1. GeSi13 (No. 146), neutral interstitial Si, 28-atom cell: DSH calculated energy separation between the highest filled and lowest empty states 0.052 eV
2. Ga16Al8As4BiSb19 (P3m1): hybrid DFT (HSE06) calculated energy separation between the highest filled and lowest empty states 0.197 eV
3. Ga3InN2As2 (No. 160): DFT (PBEsol) calculated energy separation between the highest filled and lowest empty states 0.000 eV
4. Al2ZnSe4 (No. 141), Ti-for-Al substitution, 1 in 8: DFT (LDA) calculated energy separation between the highest filled and lowest empty states 0.000 eV
5. ordered Sn0.125Ge0.625Si0.25 (No. 6), neutral antisite Ge on the Sn sublattice, 32-atom cell: DFT (r2SCAN) calculated energy separation between the highest filled and lowest empty states 0.034 eV
6. Nb2Cs5S4Cl9 (No. 71), Te-for-Cl substitution (site 2 of 3), 1 in 18: r2SCANh calculated energy separation between the highest filled and lowest empty states 1.210 eV, total spin magnetic moment of the cell 1 Bohr magnetons, highest spin magnetic moment among all atomic sites 0.390 Bohr magnetons
7. Bi2SrO6 (No. 193), neutral Li interstitial, 36-atom cell: DFT (PBEsol) calculated energy separation between the highest filled and lowest empty states 0.000 eV
8. Mn2La3Sb3O14 (No. 166), Cu-for-Mn substitution (8-fold site), 1 in 4: CAM-B3LYP calculated energy separation between the highest filled and lowest empty states 3.399 eV, total spin magnetic moment of the cell 16 Bohr magnetons, highest spin magnetic moment among all atomic sites 4.404 Bohr magnetons